r²SCAN predicts that CuGeAsSe [R3m] has a magnetic moment per atom of 0.00 μB per atom.